Calculated properties

According to QSGW, rhombohedral HgSnF<sub>6</sub> (R-3, #148) has a calculated VBM–CBM gap of 7.57 eV.